Calculations on a film of rhombohedral germanium telluride (11-20) on monoclinic lithium orthotantalate (001) with r2SCAN+rVV10 with HSE06 band edges yield a VBM of the film relative to the substrate of 4.01 eV and a CBM of the film relative to the substrate of -1.44 eV.

Calculations on Fddd Ag2SeO4(011) on P42/mnm GeO2(110) with r2SCAN+rVV10 with HSE06 band edges yield a VBM of the film relative to the substrate of 0.486 eV and a CBM of the film relative to the substrate of -1.23 eV.

With r2SCAN+rVV10 with HSE06 band edges, we obtain for Cmc21 Sr2Nb2O7(010) on Fd-3m Ge(110), fit 2 a VBM of the film relative to the substrate of -4.06 eV and a CBM of the film relative to the substrate of -0.683 eV.

Calculations on a film of cubic barium zirconate (110) on cubic cadmium selenide (110) with r2SCAN+rVV10 with HSE06 band edges yield a VBM of the film relative to the substrate of -1.77 eV and a CBM of the film relative to the substrate of 1.52 eV.

Calculations on a film of cubic hafnium oxide (110) on cubic indium arsenide (110) with r2SCAN+rVV10 with HSE06 band edges yield a VBM of the film relative to the substrate of -2.71 eV and a CBM of the film relative to the substrate of 2.43 eV.

Calculations on I4/mmm Ca2ZnN2(001) on I4/mmm Ba2ZrO4(001) with r2SCAN+rVV10 with HSE06 band edges yield a VBM of the film relative to the substrate of 2.11 eV and a CBM of the film relative to the substrate of -0.902 eV.

Calculations on a film of orthorhombic disilicon dinitride oxide (100) on tetragonal Ba2ZrO4(110), lattice match 2 with r2SCAN+rVV10 with HSE06 band edges yield a VBM of the film relative to the substrate of -0.0553 eV and a CBM of the film relative to the substrate of 1.99 eV.

With r2SCAN+rVV10 with HSE06 band edges, we obtain for a film of cubic sodium selenide (111) on hexagonal lithium phosphide (0001) a VBM of the film relative to the substrate of -1.47 eV and a CBM of the film relative to the substrate of 0.196 eV.